Q: What does optB88-vdW give for cubic ZnSe?
A: The calculated E_g (direct) is 1.135 eV.
Experiment gives it a band gap of 2.67 eV (cubic, 300 K).

Task: estimate the mBJ result for zinc blende Si0.5Ge0.5 (pressure: 1.5 GPa).
Answer: electron effective mass 0.29 m₀